Simulation summary

Q: What does DFT (PBEsol) give for HfNbNiSi2 (C2/m)?
A: The bulk modulus B is 194 GPa.

Task: estimate the PET-OMat-S (machine-learned potential) result for Ta5Ni (Cmmm).
Answer: bulk modulus B 191 GPa

Q: What does r2SCAN meta-GGA give for Ti5Ni3 (Im-3m)?
A: The bulk modulus B is 150 GPa.

Task: estimate the SevenNet-0 (machine-learned potential) result for GdAgSi (P-62m).
Answer: bulk modulus B 86 GPa